Simulation summary

Q: What does PBEsol on r²SCAN+rVV10 geometries give for bulk cubic P-43m HfO2 (remark: not checked against measurements)?
A: The E − E(bulk monoclinic P21/c) is 155.8 meV per cation.